Calculated properties

With HSE06 on r2SCAN geometries, we obtain for an O atom (bonded to 3 Ga at 1.83 to 1.97 Å) (the higher in coupling of 2 such) in a-InGaZnO (In:Ga:Zn = 1:4:1) (undefected host, quenched structure no. 7) (remark: such values missed their lab check; a learned potential made the glass) a quadrupole coupling C_Q of ¹⁷O of 5.76 MHz.
With r2SCAN, we obtain for an O atom (bonded to 2 In and 1 Zn at 1.94 to 2.08 Å) in amorphous In-Ga-Zn oxide (In:Ga:Zn = 3:2:1) (defect-free, quenched sample 4) (remark: such values missed their lab check; a learned potential made the glass) a quadrupole coupling C_Q of ¹⁷O of 5.80 MHz and a field-gradient asymmetry η of 0.17.
With HSE06 on r2SCAN geometries, we obtain for an O atom (bonded to 3 In and 1 Ga at 1.96 to 2.24 Å) in amorphous In-Ga oxide (In:Ga = 3:1) (defect-free, quenched sample 8) (remark: such values missed their lab check; a learned potential made the glass) a quadrupole coupling C_Q of ¹⁷O of -3.15 MHz.
Calculations on an O atom (bonded to 1 In and 2 Ga; 2.47 Å from the defect) at an O vacancy (charge +2; the missing O was bonded to 1 In and 3 Ga; nearest metals Ga at 2.2 Å, Ga at 2.3 Å, Ga at 2.3 Å, In at 2.7 Å and Ga at 3.0 Å) in amorphous In-Ga oxide (In:Ga = 1:1) with r2SCAN (remark: such values missed their lab check; a learned potential made the glass) yield a quadrupole coupling C_Q of ¹⁷O of 4.35 MHz and a field-gradient asymmetry η of 0.66.
Calculations on an O atom (bonded to 3 Ga at 1.84 to 1.95 Å) in amorphous In-Ga-Zn oxide (In:Ga:Zn = 2:3:1) (defect-free, quenched sample 6) with HSE06 on r2SCAN geometries (remark: such values missed their lab check; a learned potential made the glass) yield a quadrupole coupling C_Q of ¹⁷O of 6.51 MHz.
With HSE06 on r2SCAN geometries, we obtain for an O atom (bonded to 3 In and 1 Zn; 2.53 Å from the defect) at an O vacancy (charge +2; the missing O was bonded to 4 In; nearest metals In at 2.1 Å, In at 2.2 Å, In at 2.5 Å, In at 2.6 Å and Zn at 3.4 Å) in amorphous In-Ga-Zn oxide (In:Ga:Zn = 10:1:1) (remark: such values missed their lab check; a learned potential made the glass) a quadrupole coupling C_Q of ¹⁷O of -3.37 MHz.
Calculations on an O atom (bonded to 4 Zn at 1.93 to 2.03 Å) in amorphous In-Zn oxide (In:Zn = 1:5) (defect-free, quenched sample 3) with HSE06 on r2SCAN geometries (remark: such values missed their lab check; a learned potential made the glass) yield a quadrupole coupling C_Q of ¹⁷O of 3.13 MHz.
With r2SCAN, we obtain for an O atom (bonded to 1 In, 1 Ga and 1 Zn at 1.86 to 2.14 Å) in a-InGaZnO (In:Ga:Zn = 1:2:1) (undefected host, quenched structure no. 5) (remark: such values missed their lab check; a learned potential made the glass) a quadrupole coupling C_Q of ¹⁷O of 2.70 MHz and a field-gradient asymmetry η of 0.89.
Calculations on an O atom (bonded to 3 In and 1 Zn at 2.05 to 2.23 Å) (the lower in coupling of 2 such) in amorphous ternary oxide containing indium and zinc in a mole ratio of 5 to 1 (undefected host, quenched structure no. 7) with HSE06 on r2SCAN geometries (remark: such values missed their lab check; a learned potential made the glass) yield a quadrupole coupling C_Q of ¹⁷O of -2.26 MHz.
With HSE06 on r2SCAN geometries, we obtain for an O atom (bonded to 3 Ga; 3.48 Å from the defect) at an O vacancy holding two H (charge 0; as two H on metals; the missing O was bonded to 3 Ga; nearest metals Ga at 1.9 Å, Ga at 2.0 Å, Ga at 2.1 Å, Ga at 3.7 Å and Ga at 3.9 Å) in amorphous In-Ga oxide (In:Ga = 1:5) (remark: such values missed their lab check; a learned potential made the glass) a quadrupole coupling C_Q of ¹⁷O of 5.30 MHz.
With LAK on r2SCAN geometries, we obtain for an O atom (bonded to 1 Ga and 3 Zn; 2.88 Å from the defect) at an O vacancy with one H 2.3 Å away (charge +1; as H on metal; the missing O was bonded to 1 In, 1 Ga and 2 Zn; the metals nearest to the vacant site are Ga at 2.0 Å, Zn at 2.2 Å, Zn at 2.4 Å, In at 3.0 Å and Ga at 3.1 Å) in am-InGaZnO4 (remark: such values missed their lab check; a learned potential made the glass) a quadrupole coupling C_Q of ¹⁷O of 1.46 MHz.
Calculations on an O atom (bonded to 4 In; 2.85 Å from the defect) at an O vacancy (charge 0; the missing O was bonded to 3 In and 1 Zn; nearest metals Zn at 1.8 Å, In at 1.8 Å, In at 2.5 Å, In at 2.7 Å and Zn at 3.8 Å) in amorphous ternary oxide containing indium and zinc in a mole ratio of 2 to 1 with HSE06 on r2SCAN geometries (remark: such values missed their lab check; a learned potential made the glass) yield a quadrupole coupling C_Q of ¹⁷O of 2.55 MHz.
Calculations on an O atom (bonded to 1 Ga and 3 Zn; 3.79 Å from the defect) at an O vacancy (charge 0; the missing O was bonded to 2 Ga and 1 Zn; nearest metals Ga at 1.4 Å, Zn at 1.8 Å, Ga at 2.0 Å, Zn at 3.1 Å and Zn at 3.2 Å) in amorphous ternary oxide containing gallium and zinc in a mole ratio of 1 to 1 with HSE06 on r2SCAN geometries (remark: such values missed their lab check; a learned potential made the glass) yield a quadrupole coupling C_Q of ¹⁷O of 1.98 MHz.
With LAK on r2SCAN geometries, we obtain for an O atom (bonded to 4 Zn; 3.19 Å from the defect) at an O vacancy (charge +2; the missing O was bonded to 4 Zn; nearest metals Zn at 2.3 Å, Zn at 2.4 Å, Zn at 2.6 Å, Zn at 3.3 Å and Zn at 3.4 Å) in amorphous ternary oxide containing gallium and zinc in a mole ratio of 1 to 5 (remark: such values missed their lab check; a learned potential made the glass) a quadrupole coupling C_Q of ¹⁷O of -3.13 MHz.
Calculations on an O atom (bonded to 1 In, 1 Ga and 2 Zn; to 1 In, 1 Ga and 1 Zn without the defect; 2.59 Å from the defect) at an O vacancy with one H 4.0 Å away (charge -1; as H on metal; the missing O was bonded to 2 Ga and 2 Zn; the metals nearest to the vacant site are Ga at 1.3 Å, Zn at 1.8 Å, Zn at 2.0 Å, Zn at 3.1 Å and Ga at 3.6 Å) in amorphous In-Ga-Zn oxide (In:Ga:Zn = 1:3:6) with LAK on r2SCAN geometries (remark: such values missed their lab check; a learned potential made the glass; metals trap two of the electrons, and in HSE06 such forms are almost never as stable as charge +1; includes a lasting rearrangement of the glass) yield a quadrupole coupling C_Q of ¹⁷O of -2.45 MHz.
Calculations on an O atom (bonded to 4 Ga; to 3 Ga without the defect; 2.59 Å from the defect) at an O vacancy holding two H (charge 0; as two H on metals; the missing O was bonded to 3 Ga; nearest metals Ga at 1.8 Å, Ga at 1.9 Å, Ga at 2.0 Å, Ga at 2.8 Å and Ga at 3.2 Å) in amorphous Ga2O3 with HSE06 on r2SCAN geometries (remark: such values missed their lab check; a learned potential made the glass) yield a quadrupole coupling C_Q of ¹⁷O of -4.16 MHz.
Calculations on an O atom (bonded to 1 In, 2 Ga and 1 Zn; 3.33 Å from the defect) at an O vacancy (charge +2; the missing O was bonded to 2 In and 1 Ga; nearest metals Ga at 2.0 Å, In at 2.4 Å, In at 2.4 Å, Zn at 3.1 Å and Ga at 3.3 Å) in a-InGaZnO (In:Ga:Zn = 2:1:2) with r2SCAN (remark: such values missed their lab check; a learned potential made the glass) yield a quadrupole coupling C_Q of ¹⁷O of 1.26 MHz and a field-gradient asymmetry η of 0.33.
With r2SCAN, we obtain for an O atom (bonded to 1 In and 4 Zn; 2.83 Å from the defect) at an O vacancy holding one H (charge -1; as H on metal; the missing O was bonded to 2 In and 2 Zn; nearest metals Zn at 1.9 Å, In at 2.1 Å, In at 2.3 Å, Zn at 2.7 Å and Zn at 3.2 Å) in amorphous ternary oxide containing indium and zinc in a mole ratio of 1 to 2 (remark: such values missed their lab check; a learned potential made the glass; it may ionize in a larger cell; metals trap two of the electrons, and in HSE06 such forms are almost never as stable as charge +1) a quadrupole coupling C_Q of ¹⁷O of 1.12 MHz and a field-gradient asymmetry η of 0.72.
Calculations on an O atom (bonded to 1 In and 2 Zn at 1.92 to 2.11 Å) in amorphous In-Ga-Zn oxide (In:Ga:Zn = 5:1:6) (defect-free, quenched sample 6) with r2SCAN (remark: such values missed their lab check; a learned potential made the glass) yield a quadrupole coupling C_Q of ¹⁷O of 4.41 MHz and a field-gradient asymmetry η of 0.88.
Calculations on an O atom (bonded to 2 Ga and 1 Zn; 2.55 Å from the defect) at an O vacancy holding two H (charge 0; as two H on metals; the missing O was bonded to 2 Ga and 1 Zn; nearest metals Ga at 2.0 Å, Zn at 2.0 Å, Ga at 2.3 Å, Ga at 3.2 Å and Ga at 3.2 Å) in amorphous ternary oxide containing gallium and zinc in a mole ratio of 2 to 1 with r2SCAN (remark: such values missed their lab check; a learned potential made the glass) yield a quadrupole coupling C_Q of ¹⁷O of -4.99 MHz and a field-gradient asymmetry η of 0.87.
Calculations on an O atom (bonded to 4 In; 3.16 Å from the defect) at an O vacancy holding two H (charge 0; as two H on metals; the missing O was bonded to 2 In, 1 Ga and 1 Zn; nearest metals In at 2.0 Å, In at 2.2 Å, Ga at 2.3 Å, Zn at 2.8 Å and Ga at 3.3 Å) in amorphous In-Ga-Zn oxide (In:Ga:Zn = 3:1:2) with r2SCAN (remark: such values missed their lab check; a learned potential made the glass; includes a lasting rearrangement of the glass) yield a quadrupole coupling C_Q of ¹⁷O of 1.10 MHz and a field-gradient asymmetry η of 0.77.
With r2SCAN, we obtain for an O atom (bonded to 1 In and 2 Ga; 3.41 Å from the defect) at an O vacancy (charge 0; the missing O was bonded to 2 In and 1 Ga; nearest metals In at 1.6 Å, Ga at 1.8 Å, In at 2.7 Å, Ga at 3.0 Å and Ga at 3.3 Å) in amorphous ternary oxide containing indium and gallium in a mole ratio of 1 to 2 (remark: such values missed their lab check; a learned potential made the glass) a quadrupole coupling C_Q of ¹⁷O of 4.70 MHz and a field-gradient asymmetry η of 0.38.
With HSE06 on r2SCAN geometries, we obtain for an O atom (neighbours Zn at 1.91 Å (which has 4 O), In at 2.08 Å (5 O), In at 2.15 Å (5 O); 2.53 Å from the defect) at interstitial H (charge -1; as H on metal; nearest metals In at 1.9 Å, In at 2.2 Å, Ga at 2.8 Å, Zn at 2.9 Å and In at 2.9 Å) in a-InGaZnO (In:Ga:Zn = 3:1:1) (remark: such values missed their lab check; a learned potential made the glass; usually not the lowest form at this charge) a quadrupole coupling C_Q of ¹⁷O of 4.85 MHz and a field-gradient asymmetry η of 0.43.
Calculations on an O atom (bonded to 3 Ga and 1 Zn; 3.28 Å from the defect) at interstitial H (charge -1; as H on metal; nearest metals Ga at 1.6 Å, Zn at 2.0 Å, Ga at 3.1 Å, Zn at 3.1 Å and Zn at 3.2 Å) in amorphous ternary oxide containing gallium and zinc in a mole ratio of 5 to 1 with LAK on r2SCAN geometries (remark: such values missed their lab check; a learned potential made the glass; usually not the lowest form at this charge; includes a lasting rearrangement of the glass; the sign means little, as η is near 1) yield a quadrupole coupling C_Q of ¹⁷O of 2.79 MHz.
With r2SCAN, we obtain for an O atom (bonded to 1 In, 1 Ga and 2 Zn; 2.88 Å from the defect) at an O vacancy (charge 0; the missing O was bonded to 1 In, 1 Ga and 1 Zn; nearest metals Ga at 1.7 Å, Zn at 1.7 Å, In at 2.2 Å, In at 3.0 Å and Zn at 3.3 Å) in a-InGaZnO (In:Ga:Zn = 2:1:3) (remark: such values missed their lab check; a learned potential made the glass) a quadrupole coupling C_Q of ¹⁷O of -1.40 MHz and a field-gradient asymmetry η of 0.82.
Calculations on an O atom (bonded to 5 In; 2.71 Å from the defect) at interstitial H (charge -1; as H on metal; nearest metals Ga at 1.6 Å, In at 2.0 Å, In at 3.1 Å, In at 3.3 Å and In at 3.4 Å) in amorphous In-Ga-Zn oxide (In:Ga:Zn = 4:1:1) with HSE06 on r2SCAN geometries (remark: such values missed their lab check; a learned potential made the glass; usually not the lowest form at this charge; includes a lasting rearrangement of the glass) yield a quadrupole coupling C_Q of ¹⁷O of 1.70 MHz.
With r2SCAN, we obtain for an O atom (bonded to 1 In and 2 Ga at 1.85 to 2.18 Å) in amorphous ternary oxide containing indium and gallium in a mole ratio of 2 to 1 (undefected host, quenched structure no. 8) (remark: such values missed their lab check; a learned potential made the glass) a quadrupole coupling C_Q of ¹⁷O of 6.91 MHz and a field-gradient asymmetry η of 0.19.
With LAK on r2SCAN geometries, we obtain for an O atom (bonded to 1 In, 1 Ga and 2 Zn; 2.84 Å from the defect) at interstitial H (charge -1; as H on metal; nearest metals Zn at 1.8 Å, Zn at 1.8 Å, Zn at 2.5 Å, Zn at 2.7 Å and In at 3.0 Å) in a-InGaZnO (In:Ga:Zn = 1:1:2) (remark: such values missed their lab check; a learned potential made the glass; usually not the lowest form at this charge) a quadrupole coupling C_Q of ¹⁷O of 1.91 MHz.
Calculations on an O atom (bonded to 1 In, 2 Ga and 1 Zn; 3.57 Å from the defect) at an O vacancy with one H 2.5 Å away (charge -1; as H on metal; the missing O was bonded to 2 In, 1 Ga and 1 Zn; the metals nearest to the vacant site are In at 1.8 Å, In at 1.9 Å, Ga at 2.3 Å, Zn at 2.5 Å and Zn at 3.7 Å) in a-InGaZnO (In:Ga:Zn = 1:3:2) with HSE06 on r2SCAN geometries (remark: such values missed their lab check; a learned potential made the glass; metals trap two of the electrons, and in HSE06 such forms are almost never as stable as charge +1; the sign means little, as η is near 1) yield a quadrupole coupling C_Q of ¹⁷O of 2.33 MHz.
Calculations on an O atom (bonded to 1 Ga and 2 Zn; 2.51 Å from the defect) at interstitial H (charge -1; as a hydroxyl; nearest metals Zn at 2.5 Å, Zn at 2.6 Å, Ga at 2.7 Å, Zn at 2.7 Å and Ga at 2.7 Å) in amorphous ternary oxide containing gallium and zinc in a mole ratio of 1 to 2 with r2SCAN (remark: such values missed their lab check; a learned potential made the glass; metals trap two of the electrons, and in HSE06 such forms are almost never as stable as charge +1; includes a lasting rearrangement of the glass) yield a quadrupole coupling C_Q of ¹⁷O of 4.50 MHz and a field-gradient asymmetry η of 0.25.